Calculated properties

## single gas-phase pair of neutral Ta and Ir atoms, lowest electronic state found, head-on collision, by centre-of-mass energy
scalar-relativistic ωB97M-V results
remark: not checked against measurements
classical turning point at 300 eV: 0.985 Å
classical turning point at 1000 eV: 0.762 Å
classical turning point at 3000 eV: 0.580 Å

## single gas-phase pair of neutral Li and Sc atoms, lowest electronic state found, head-on collision, by centre-of-mass energy
scalar-relativistic Hartree-Fock results
remark: not checked against measurements
classical turning point at 1000 eV: 0.2519 Å
classical turning point at 3000 eV: 0.1354 Å